Computed values

With DFT-LDA, we obtain for ZnCd₂Mg₂Se₅ (Imm2, orthorhombic) a ΔEf of -0.80 eV/atom. With SG4, we obtain for Rh2Cu3 (R-3m) a ΔEf of 0.05 eV/atom. With optPBE-vdW, we obtain for Mg3Cu6AlGa2 (C2/m) a ΔEf of -0.13 eV/atom. With r²SCAN+D3(BJ), we obtain for V₂WS₂Se₄ (Cm, monoclinic) a ΔEf of -0.85 eV/atom. With r2SCAN meta-GGA, we obtain for HgAg₂SiSe₄ (Pmn2₁, orthorhombic) a ΔEf of -0.33 eV/atom. With HSE06 hybrid DFT, we obtain for PdPt₂Fe (P4/mmm, tetragonal) (remark: not the ground state) a ΔEf of -0.39 eV/atom. Calculations on In₃SbS₃ (Cm, monoclinic) with r²SCAN+SOC (remark: doubtful: it includes the strain energy of another functional's geometry) yield a ΔEf of -0.54 eV/atom. With HSE06 hybrid DFT, we obtain for Nb4RuAlN2 (P-6m2) (remark: doubtful: it includes the strain energy of another functional's geometry) a ΔEf of -0.71 eV/atom. With optB88-vdW, we obtain for ZrTi₅ (P6̄2m, hexagonal) (remark: doubtful: it includes the strain energy of another functional's geometry) a ΔEf of 0.03 eV/atom. With PET-OMat-S (machine-learned potential), we obtain for La₄Mg₆CaBa (I4/mmm, tetragonal) a ΔEf of -0.09 eV/atom. Calculations on Mg2Hg2Te3Se (Fmm2) with GGA-PBEsol yield a ΔEf of -0.52 eV/atom. With SOGGA, we obtain for Zn₄TiTa (Pmmm, orthorhombic) (remark: doubtful: it includes the strain energy of another functional's geometry) a ΔEf of -0.09 eV/atom. Calculations on RuNbVTa (Imma, orthorhombic) with DFT-LDA (remark: doubtful: it includes the strain energy of another functional's geometry) yield a ΔEf of -0.20 eV/atom. Calculations on Hf2Sn2PtS10 (P-3m1) with rVV10 yield a ΔEf of -0.97 eV/atom. With GGA-PBEsol, we obtain for AlIrTiMg (F4̄3m, cubic) a ΔEf of -0.65 eV/atom. With PET-OMat-S (machine-learned potential), we obtain for Au₃W (P6₃/mmc, hexagonal) a ΔEf of 0.51 eV/atom. Calculations on strontium yttrate (Cmcm, orthorhombic) with DFT-LDA (remark: doubtful: it includes the strain energy of another functional's geometry) yield a ΔEf of -3.72 eV/atom. With r2SCAN meta-GGA, we obtain for W₂VTa (Imm2, orthorhombic) a ΔEf of -0.06 eV/atom. Calculations on magnesium diazide (Fddd, orthorhombic) with GGA-PBEsol yield a ΔEf of 0.02 eV/atom. Calculations on RuZrLiAs (F4̄3m, cubic) with r2SCAN meta-GGA yield a ΔEf of -0.69 eV/atom. Calculations on GaPd₂La (P6₃/mmc, hexagonal) with GGA-PBEsol yield a ΔEf of -0.83 eV/atom. Calculations on ZnCd₂Mg₃Te₆ (P4̄m2, tetragonal) with r2SCAN meta-GGA yield a ΔEf of -0.80 eV/atom. With optB88-vdW, we obtain for Sr₂SeH₂ (P3̄m1, trigonal) a ΔEf of -1.39 eV/atom. With MACE-MPA-0 (machine-learned potential), we obtain for BiMg₂K₃O₆ (C2/m, monoclinic) a ΔEf of -1.85 eV/atom. With SCAN, we obtain for SrNa₂SiO₄ (I4̄2m, tetragonal) a ΔEf of -2.74 eV/atom. Calculations on Mo₃NbTaTi (Cmm2, orthorhombic) with r2SCAN meta-GGA yield a ΔEf of -0.08 eV/atom. With GGA-PBEsol, we obtain for AlGaBP₃ (Imm2, orthorhombic) a ΔEf of -0.27 eV/atom. With TM, we obtain for Ga₃PtBa (I4mm, tetragonal) a ΔEf of -0.63 eV/atom. With r²SCAN-L, we obtain for Sn₂PbZnTe₄ (P2/m, monoclinic) (remark: doubtful: it includes the strain energy of another functional's geometry) a ΔEf of -0.27 eV/atom. Calculations on MgCd₄S₄Te (I4̄m2, tetragonal) with PET-MAD-S 1.6 (machine-learned potential) yield a ΔEf of -0.93 eV/atom. With vdW-DF3-opt2, we obtain for Ga₆AgBa (P4/mmm, tetragonal) a ΔEf of -0.32 eV/atom. With rSCAN, we obtain for SrCaSTe (R3m, rhombohedral) a ΔEf of -2.15 eV/atom.